Sc4P3Te (P63/mmc)
functional: r²SCAN
volume-normalized absorption cross section of a small nanosphere in water (400–700 nm): 12 μm²/μm³
volume-normalized absorption cross section of a small nanosphere in water (700–1350 nm): 7.7 μm²/μm³

Mg4IrPt2 (R-3m)
functional: r²SCAN
modulus of rigidity: 42.9 GPa
modulus of elasticity in tension: 114 GPa
Poisson's ratio ν: 0.32
ρ: 9.41 g cm⁻³
K: 107 GPa
universal anisotropy factor AU: 0.33

Li2SrSiTe4 (I-42m)
functional: r2SCAN+rVV10
effective hole mass parallel to the ab plane: 0.41 m_e
mh* along c: 0.90 m_e

Cs2KBP2 (C2/m)
functional: r2SCAN+rVV10
V/N: 34.6 Å3/atom